Simulation summary

amorphous InGaZnO4 of low density (4.75 g/cm³), O atom (neighbours Ga at 1.81 Å (which has 4 O), Zn at 1.92 Å (4 O), In at 2.12 Å (5 O); 3.58 Å from the defect) at an O vacancy holding one H (charge -1; as H on metal; the missing O was bonded to 2 In and 1 Ga; nearest metals Ga at 1.8 Å, In at 2.2 Å, Zn at 2.7 Å, Ga at 3.0 Å and In at 3.2 Å) by LAK on r²SCAN geometries (remark: such values missed their lab check; a learned potential made the glass; it may ionize in a larger cell; metals trap two of the electrons, and in HSE06 such forms are almost never as stable as charge +1) → oxygen-17 quadrupolar coupling C_Q 4.20 MHz, quadrupolar asymmetry parameter η_Q 0.46
non-crystalline In-Zn oxide of metal composition In:Zn = 2:1, O atom (bonded to 2 In and 2 Zn; to 3 In and 2 Zn without the defect; 3.24 Å from the defect) at an O vacancy holding one H (charge +1; as H on metal; the missing O was bonded to 3 In; nearest metals In at 1.8 Å, In at 2.1 Å, In at 3.5 Å, In at 3.6 Å and In at 3.6 Å) by LAK on r²SCAN geometries (remark: such values missed their lab check; a learned potential made the glass; includes a lasting rearrangement of the glass) → oxygen-17 quadrupolar coupling C_Q -2.53 MHz
amorphous oxide with a metal composition of In:Ga:Zn = 1:3:2, O atom (bonded to 2 Ga and 2 Zn; 3.88 Å from the defect) at interstitial H (charge -1; as a hydroxyl; nearest metals Ga at 2.4 Å, Zn at 2.6 Å, In at 2.9 Å, Zn at 3.0 Å and Zn at 3.0 Å) by r2SCAN (remark: such values missed their lab check; a learned potential made the glass; metals trap two of the electrons, and in HSE06 such forms are almost never as stable as charge +1; includes a lasting rearrangement of the glass) → oxygen-17 quadrupolar coupling C_Q 3.45 MHz, quadrupolar asymmetry parameter η_Q 0.41
amorphous oxide with a metal composition of In:Ga:Zn = 1:1:2, O atom (bonded to 2 In and 2 Zn; to 2 In and 1 Zn without the defect; 3.01 Å from the defect) at interstitial H (charge -1; as a hydroxyl; nearest metals Ga at 2.5 Å, In at 2.7 Å, Ga at 2.8 Å, In at 3.0 Å and Zn at 3.1 Å) by HSE06 on r²SCAN geometries (remark: such values missed their lab check; a learned potential made the glass; the structure isn't a minimum in HSE06; metals trap two of the electrons, and in HSE06 such forms are almost never as stable as charge +1; includes a lasting rearrangement of the glass) → oxygen-17 quadrupolar coupling C_Q 2.62 MHz
amorphous oxide with a metal composition of In:Ga:Zn = 3:1:2, O atom (bonded to 2 In and 1 Zn; 2.67 Å from the defect) at an O vacancy holding one H (charge -1; as H on metal; the missing O was bonded to 4 In; nearest metals In at 1.9 Å, In at 2.0 Å, In at 2.3 Å, In at 2.3 Å and Ga at 3.5 Å) by LAK on r²SCAN geometries (remark: such values missed their lab check; a learned potential made the glass; metals trap two of the electrons, and in HSE06 such forms are almost never as stable as charge +1) → oxygen-17 quadrupolar coupling C_Q 5.20 MHz
amorphous oxide with a metal composition of In:Ga:Zn = 5:1:6, O atom (bonded to 2 In and 1 Ga at 1.85 to 2.26 Å), pristine structure from quench run 3 by r²SCAN with semicore states (remark: such values missed their lab check; a learned potential made the glass) → oxygen-17 quadrupolar coupling C_Q -4.92 MHz
amorphous oxide with a metal composition of In:Ga:Zn = 2:2:1, O atom (bonded to 1 In and 2 Ga at 1.82 to 2.23 Å), pristine structure from quench run 3 by LAK on r²SCAN geometries (remark: such values missed their lab check; a learned potential made the glass) → oxygen-17 quadrupolar coupling C_Q 4.71 MHz
non-crystalline In-Zn oxide of metal composition In:Zn = 1:2, O atom (bonded to 1 In and 3 Zn; 2.73 Å from the defect) at interstitial H (charge -1; as H on metal; nearest metals Zn at 1.6 Å, In at 2.3 Å, In at 2.5 Å, Zn at 2.8 Å and In at 3.1 Å) by HSE06 on r²SCAN geometries (remark: such values missed their lab check; a learned potential made the glass; the structure isn't a minimum in HSE06; usually not the lowest form at this charge; includes a lasting rearrangement of the glass; the sign means little, as η is near 1) → oxygen-17 quadrupolar coupling C_Q 2.07 MHz
amorphous In-Ga-Zn oxide (In:Ga:Zn = 4:2:3), O atom (bonded to 1 In and 3 Zn; 3.99 Å from the defect) at interstitial H (charge +1; as a hydroxyl; nearest metals Ga at 2.3 Å, Zn at 2.4 Å, Ga at 2.8 Å, In at 3.1 Å and Zn at 3.2 Å) by LAK on r²SCAN geometries (remark: such values missed their lab check; a learned potential made the glass) → oxygen-17 quadrupolar coupling C_Q -1.16 MHz
amorphous oxide with a metal composition of In:Ga:Zn = 1:3:6, O atom (bonded to 1 In, 1 Ga and 1 Zn; 3.29 Å from the defect) at an O vacancy (charge +2; the missing O was bonded to 1 In and 2 Zn; nearest metals In at 2.3 Å, Zn at 2.6 Å, Zn at 2.9 Å, Zn at 2.9 Å and Zn at 3.1 Å) by HSE06 on r²SCAN geometries (remark: such values missed their lab check; a learned potential made the glass) → oxygen-17 quadrupolar coupling C_Q 5.77 MHz
amorphous oxide with a metal composition of In:Ga:Zn = 3:1:1, O atom (bonded to 3 In and 1 Ga; 2.93 Å from the defect) at an O vacancy holding one H (charge +1; as H on metal; the missing O was bonded to 3 In and 1 Ga; nearest metals Ga at 2.0 Å, In at 2.3 Å, In at 2.4 Å, In at 2.5 Å and In at 2.9 Å) by LAK on r²SCAN geometries (remark: such values missed their lab check; a learned potential made the glass) → oxygen-17 quadrupolar coupling C_Q 2.39 MHz
non-crystalline In-Ga oxide of metal composition In:Ga = 1:1, O atom (bonded to 1 In and 2 Ga; 3.75 Å from the defect) at an O vacancy holding two H (charge +2; as one H on metal and a hydroxyl; the missing O was bonded to 2 In and 1 Ga; nearest metals Ga at 1.9 Å, In at 2.3 Å, In at 2.3 Å, Ga at 3.6 Å and In at 3.7 Å) by r2SCAN (remark: such values missed their lab check; a learned potential made the glass) → oxygen-17 quadrupolar coupling C_Q 5.08 MHz, quadrupolar asymmetry parameter η_Q 0.39
amorphous oxide with a metal composition of In:Ga:Zn = 2:1:1, O atom (bonded to 3 In and 1 Zn; 2.69 Å from the defect) at an O vacancy holding one H (charge +1; as H on metal; the missing O was bonded to 3 In and 1 Zn; nearest metals In at 1.9 Å, In at 2.5 Å, Zn at 2.6 Å, In at 2.7 Å and In at 3.3 Å) by HSE06 on r²SCAN geometries (remark: such values missed their lab check; a learned potential made the glass; includes a lasting rearrangement of the glass) → oxygen-17 quadrupolar coupling C_Q -2.78 MHz
amorphous oxide with a metal composition of In:Ga:Zn = 4:1:1, O atom (of a hydroxyl; neighbours Ga at 2.00 Å (which has 6 O), In at 2.18 Å (6 O), In at 2.51 Å (6 O); H at 0.993 Å; 0.99 Å from the defect) at interstitial H (charge +1; as a hydroxyl; nearest metals Ga at 2.4 Å, In at 2.6 Å, In at 2.6 Å, In at 2.9 Å and Ga at 3.2 Å) by r2SCAN (remark: such values missed their lab check; a learned potential made the glass) → oxygen-17 quadrupolar coupling C_Q -4.65 MHz, quadrupolar asymmetry parameter η_Q 0.06
amorphous In-Zn oxide (In:Zn = 1:1), O atom (bonded to 3 In and 1 Zn; 3.66 Å from the defect) at interstitial H (charge -1; as a hydroxyl; nearest metals In at 2.3 Å, In at 2.7 Å, Zn at 2.8 Å, In at 2.8 Å and Zn at 3.0 Å) by LAK on r²SCAN geometries (remark: such values missed their lab check; a learned potential made the glass; it may ionize in a larger cell; metals trap two of the electrons, and in HSE06 such forms are almost never as stable as charge +1; includes a lasting rearrangement of the glass) → oxygen-17 quadrupolar coupling C_Q 2.19 MHz
amorphous oxide with a metal composition of In:Ga:Zn = 2:1:2, O atom (bonded to 1 In and 3 Zn at 1.92 to 2.07 Å), pristine structure from quench run 1 by r²SCAN with semicore states (remark: such values missed their lab check; a learned potential made the glass; the sign means little, as η is near 1) → oxygen-17 quadrupolar coupling C_Q -1.51 MHz
non-crystalline Ga-Zn oxide of metal composition Ga:Zn = 1:5, O atom (bonded to 1 Ga and 3 Zn at 1.90 to 2.03 Å), pristine structure from quench run 2 by HSE06 on r²SCAN geometries (remark: such values missed their lab check; a learned potential made the glass) → oxygen-17 quadrupolar coupling C_Q -2.98 MHz
non-crystalline In-Zn oxide of metal composition In:Zn = 1:3, O atom (bonded to 1 In and 3 Zn; 2.80 Å from the defect) at interstitial H (charge +1; as a hydroxyl; nearest metals Zn at 2.5 Å, Zn at 2.5 Å, Zn at 2.6 Å, Zn at 2.6 Å and Zn at 2.6 Å) by LAK on r²SCAN geometries (remark: such values missed their lab check; a learned potential made the glass; includes a lasting rearrangement of the glass; the sign means little, as η is near 1) → oxygen-17 quadrupolar coupling C_Q 1.80 MHz
amorphous oxide with a metal composition of In:Ga:Zn = 10:1:1, O atom (bonded to 3 In and 1 Zn; 3.54 Å from the defect) at interstitial H (charge -1; as a hydroxyl; nearest metals In at 2.4 Å, In at 2.5 Å, In at 2.6 Å, In at 2.7 Å and In at 2.9 Å) by r2SCAN (remark: such values missed their lab check; a learned potential made the glass; the structure isn't a minimum in HSE06; it may ionize in a larger cell; metals trap two of the electrons, and in HSE06 such forms are almost never as stable as charge +1; includes a lasting rearrangement of the glass) → oxygen-17 quadrupolar coupling C_Q -2.58 MHz, quadrupolar asymmetry parameter η_Q 0.60
amorphous oxide with a metal composition of In:Ga:Zn = 1:4:1, O atom (bonded to 3 Ga; 3.03 Å from the defect) at an O vacancy (charge +2; the missing O was bonded to 3 Ga; nearest metals Ga at 1.8 Å, Ga at 2.1 Å, Ga at 2.3 Å, In at 2.8 Å and Ga at 3.3 Å) by r2SCAN (remark: such values missed their lab check; a learned potential made the glass; includes a lasting rearrangement of the glass) → oxygen-17 quadrupolar coupling C_Q -4.95 MHz, quadrupolar asymmetry parameter η_Q 0.54
non-crystalline Ga-Zn oxide of metal composition Ga:Zn = 2:1, O atom (bonded to 2 Ga and 1 Zn at 1.82 to 1.95 Å), pristine structure from quench run 1 by LAK on r²SCAN geometries (remark: such values missed their lab check; a learned potential made the glass) → oxygen-17 quadrupolar coupling C_Q 4.04 MHz
non-crystalline In-Ga oxide of metal composition In:Ga = 1:2, O atom (bonded to 3 In and 1 Ga; 2.43 Å from the defect) at interstitial H (charge -1; as H on metal; nearest metals Ga at 1.8 Å, In at 1.9 Å, In at 2.7 Å, Ga at 2.9 Å and Ga at 3.4 Å) by LAK on r²SCAN geometries (remark: such values missed their lab check; a learned potential made the glass; usually not the lowest form at this charge) → oxygen-17 quadrupolar coupling C_Q 1.54 MHz